Mn4CuS8 (space group F-43m), (001) surface, 9.2 Å film
functional: WC
remark: not the ground state; doubtful: it includes the strain energy of another functional's geometry
surface energy γ: 0.5 J m-2

Ba2NbN3 (space group C2/c), (001) surface, 13.1 Å film
functional: HSE06
calculated minimum direct energy gap: 2.890 eV

Sc2CuSe (space group Cmcm)
functional: r2SCAN
unit-cell parameter a: 3.719 Å
length of lattice vector b: 21.27 Å
lattice constant c: 3.863 Å
theoretical density: 5.052 g/cm^3
⟨d_NN⟩: 2.676 Å
shortest interatomic distance d_min: 2.565 Å

ZnSe(11-20) slab (space group R3m), 10.0 Å thick
functional: HISS
E_vac − E_VBM: 6.7 eV
experiment: ZnSe (phase not stated): ionisation energy 6.82 eV (photothreshold)